Simulation summary

## the reaction HCOOH* → COOH* + H* on Ir(211)
rev-vdW-DF2 results
remark: not checked against measurements
reaction energy (each species adsorbed separately): -1.01 eV

## V_Te in free-standing monolayer 2H-WTe$_2$
r2SCAN+rVV10 results
most stable charge with Fermi level in mid gap: 0.00 e

## sigma-5 (210)[001] symmetric tilt grain boundary in fcc Cu with Mn impurity, substituting on the most compressed Cu site, one solute atom per 0.86 nm²
r²SCAN results
remark: this method missed its lab check
segregation energy from a substitutional site in bulk Cu (negative if bound): 0.03 eV

## C54 TiSi2(001) / one sheet of h-BN / C54 TiSi2(001) junction, listed from the bottom up, matched at 1:4:1 surface cells, strained by up to 2.8%, each crystal's close-packed rows turned from the last one's by 29° then 29°, with a the shortest axis and c the longest, taking the sheet's zigzag rows
r2SCAN+rVV10 results
remark: an idealized interface
interlayer spacing (between the lower TiSi2 and the h-BN): 2.98 Å
shortest Si-B distance (between the lower TiSi2 and the h-BN): 3.06 Å
shortest Si-N distance (between the lower TiSi2 and the h-BN): 3.33 Å
shortest Ti-B distance (between the lower TiSi2 and the h-BN): 3.22 Å
shortest Ti-N distance (between the lower TiSi2 and the h-BN): 2.63 Å

## InGaZnO$_4$ quenched into the amorphous state at 3 K ps⁻¹, Ga atom (bonded to 5 O; 2.14 Å from the defect) at an O vacancy holding one H (charge +1; as H on metal; the missing O was bonded to 3 Ga; nearest metals Ga at 1.6 Å, Ga at 2.1 Å, Ga at 2.7 Å, Ga at 2.8 Å and In at 3.3 Å)
HSE06 on r2SCAN geometries results
remark: such values missed their lab check; a learned potential made the glass; includes a lasting rearrangement of the glass
quadrupole coupling C_Q of ⁷¹Ga: -24.9 MHz

## clean Mo(110) surface, reaction [CHO2]* + Mo(CO)6 → [CHO2]Mo(CO)5* + CO at a full inhibitor layer of HCOOH (bound by HCOOH → CHO2* + ½ H2; 7.2 per nm²), 1.54 nm² cell, gas at 10 Pa
transition-state theory on r2SCAN+rVV10 results
remark: not checked against measurements; with estimated vibrations
log10 of the net rate per site in s⁻¹, ignoring competing reactions (150 °C): -18.5
log10 of the net rate per site in s⁻¹, ignoring competing reactions (250 °C): -15.7
log10 of the net rate per site in s⁻¹, ignoring competing reactions (350 °C): -13.7

## clean (110)-oriented GaAs surface, reaction PH3(g) → PH2* + H* (dissociative adsorption; PH2 goes to the Ga atom and H to the As atom) at two bonded surface atoms (bare Ga and bare As), 1.35 nm² cell
HSE06-D3(BJ)//r2SCAN+rVV10 results
remark: r2SCAN+rVV10 missed its lab check on barriers
activation barrier (from the adsorbed state): 1.44 eV
transition-state energy (relative to the separated reactants): 0.48 eV
reverse barrier: 1.19 eV

## a-In-Zn-O (cation ratio In:Zn = 1:3), O atom (bonded to 1 In and 3 Zn; 3.53 Å from the defect) at an O vacancy holding two H (charge +2; as one H on metal and a hydroxyl; the missing O was bonded to 2 In and 2 Zn; nearest metals Zn at 1.8 Å, Zn at 2.3 Å, In at 2.5 Å, In at 2.6 Å and Zn at 2.8 Å)
LAK on r2SCAN geometries results
remark: such values missed their lab check; a learned potential made the glass
quadrupole coupling C_Q of ¹⁷O: -2.39 MHz

## Yb-doped rocksalt GaN with 25% of the cation sites substituted, stress-free, one quasi-random Ga36Yb12N48 cell
GGA-PBEsol results
remark: not checked against measurements
lattice constant a: 4.409 Å

## gaseous MoCpI(CO)2
ωB97M-V//ωB97X-D3(BJ) results
ground-state spin multiplicity: 1

## hydroxylated wurtzite ZnO(0001), with 5.6 bridging OH per nm², reaction O-H* + GaMe3 → O-GaMe2* + CH4 (first ligand exchange), 1.08 nm² cell
RPBE//r2SCAN+rVV10 results
remark: r2SCAN+rVV10 missed its lab check on barriers; a more strongly bound state lies off this path; the polar slab has an unscreened field
activation barrier (from the adsorbed state): 0.74 eV

## the transition state for diffusion of O into the Al-terminated γ-TiAl(110) surface, indices of the four-atom cell, 1.5 O atoms/nm², between its most stable site on the surface and that up to 2.15 Å deep
rev-vdW-DF2 results
vibrational frequency of O in the fixed host (lower of two modes across the path): 376 cm⁻¹
vibrational frequency of O in the fixed host (higher of two modes across the path): 629 cm⁻¹

## CF$_3$COOH on clean monoclinic WO$_3$(001), coverage 0.92 per nm², intact
r2SCAN+rVV10 results
deformation energy of the surface: 0.28 eV
deformation energy of the adsorbate: 0.12 eV
interaction energy of the deformed adsorbate and surface: -1.70 eV
nonlocal dispersion term of the adsorption energy: -0.35 eV

## Si(100)-(2×1), with one Cl on each dimer atom, etch step (*Si)2(*SiCl)Si• + SF6(g) → (*Si)2(*SiCl)SiF + SF5(g) (the dangling bond taking F from SF6), 1.18 nm² cell
HSE06-D3(BJ)//r2SCAN+rVV10 results
remark: its k-points omit Γ, so the gap may be too wide
theoretical gap of the thin slab with its surface states (before the step): 1.48 eV
highest occupied level of the slab (before the step, relative to vacuum): -6.32 eV
lowest unoccupied level of the slab (before the step, relative to vacuum): -4.84 eV
theoretical gap of the thin slab with its surface states (at the transition state): 1.03 eV
theoretical gap of the thin slab with its surface states (after the step, with any gaseous product gone): 1.95 eV
highest occupied level of the slab (after the step, with any gaseous product gone, relative to vacuum): -6.61 eV

## reaction Ta(NH2)Cp(CO)* → Ta(NH2)(Cp)* + CO* on N-terminated ε-TaN(10-11)
harmonic transition-state theory on r2SCAN+rVV10//rev-vdW-DF2 results
remark: the same calculation in rev-vdW-DF2 missed its lab check on barriers
log10 of the forward rate constant in s⁻¹ (200 °C): -5.4
log10 of the forward rate constant in s⁻¹ (300 °C): -2.1
log10 of the forward rate constant in s⁻¹ (400 °C): 0.2
log10 of the backward rate constant in s⁻¹ (300 °C, per site at unit coverages): 4.6

## the aqueous half-reaction [VO2Cl2]⁻ + H2O + e⁻ ⇌ [VOCl2(OH)2]²⁻
r2SCAN-D4/SMD//B3LYP-D4 with no outer waters and a literature proton hydration energy results
remark: the same calculation in ωB97M-V/SMD missed its lab check; the method's mean absolute error on like measurements is 0.26 V
standard reduction potential vs SHE: -0.40 V

## the aqueous reaction Si(OH)3(CH2NH2) + H2O → CH3(NH2) + Si(OH)4, undissociated molecules at 1 mol/L in pure water, no explicit solvent
r2SCAN-D4/SMD//B3LYP-D4 results
remark: checked against only a few measurements
Gibbs energy of reaction at 25 °C: -122.7 kJ/mol

## freestanding (001)-oriented monoclinic Hf$_{0.5}$Zr$_{0.5}$O$_2$ (P21/c) thin film with a thickness of 6 cation layers, Hf and Zr in alternate planes, with 2 H2O taken up on each face per 27 Å² cell
LDA on r2SCAN+rVV10 geometries results
remark: not checked against measurements
energy relative to the bulk monoclinic (P21/c) phase and free H2O at 0 K: -109.8 meV per cation
energy of the crystal that it was cut from relative to the bulk monoclinic (P21/c) phase: 0.3 meV per cation

## intermediate of the gas-phase ligand exchange Rh(C2H4)2Cp + AlCl3 → Rh(C2H4)2Cl + AlCpCl2, singlet, with both the old and the new bonds
PW6B95-D3(BJ)//ωB97X-D3(BJ) results
remark: not checked against measurements
enthalpy at 298 K relative to the separated reactants: -27.1 kJ/mol

## amorphous Al2O3 with 7.2 OH per nm², reaction WF6 → WF5* + F* at a full inhibitor layer of acetic acid (bound by AcOH + OH* → C2H3O2* + H2O; 5.4 per nm²), 1.11 nm² cell
rev-vdW-DF2//r2SCAN+rVV10 results
remark: not checked against measurements; from a constrained structure, not a true saddle; one patch of a glass that a learned potential made; the reference layer relaxed to a lower form; the slab has a lower form
transition-state energy (relative to the separated reactants): 1.49 eV
activation barrier (from the adsorbed state): 1.77 eV
shift of the transition-state energy by the inhibitor (inhibited less uninhibited surface, each at its best site): 2.58 eV

## In-Ga-Zn oxide (amorphous, 3:1:2 metal atomic ratio), O atom (bonded to 4 In at 2.09 to 2.54 Å), defect-free, quenched sample 7
r²SCAN results
remark: such values missed their lab check; a learned potential made the glass; the sign means little, as η is near 1
quadrupole coupling C_Q of ¹⁷O: -2.86 MHz
field-gradient asymmetry η: 0.95

## In-Ga-Zn oxide (amorphous, 5:1:6 metal atomic ratio), O atom (bonded to 3 In and 1 Zn; 3.68 Å from the defect) at an O vacancy (charge 0; the missing O was bonded to 3 In; nearest metals In at 1.3 Å, In at 2.2 Å, In at 3.0 Å, Zn at 3.3 Å and In at 3.3 Å)
LAK on r2SCAN geometries results
remark: such values missed their lab check; a learned potential made the glass; includes a lasting rearrangement of the glass; the sign means little, as η is near 1
quadrupole coupling C_Q of ¹⁷O: 1.24 MHz

## SiO2 on the polar faces of 4H-SiC, Si atom (bonded to 4 O at 1.57 to 1.76 Å; 2.6 Å from the defect's centre; 5.4 Å into the amorphous SiO2 from the interface at the C face (000-1) of 4H-SiC) at an O vacancy (charge +2; 3.8 Å into the amorphous SiO2 from the interface at the C face (000-1) of 4H-SiC) in a stack
HSE06 ΔSCF results
remark: atoms' shifts narrowly missed their lab check; one small model of the interface; atoms move off their sites; the frozen core made Si's shifts 12% too large in test molecules
core-level Si 2p binding-energy shift (relative to the same atom without the defect): 1.96 eV

## bare W(110), reaction HfCl4 → HfCl3* + Cl* at a full inhibitor layer of butyltrihydroxysilane (bound by Si(nBu)(OH)3 → SiC4H11O3* + ½ H2; 5.4 per nm²), 1.48 nm² cell
rev-vdW-DF2//r2SCAN+rVV10 results
remark: not checked against measurements; the inhibitors move aside, over an unknown barrier; the top may be a constrained point on the way into the layer
transition-state energy (relative to the separated reactants): 3.20 eV
shift of the transition-state energy by the inhibitor (inhibited less uninhibited surface, each at its best site): 5.82 eV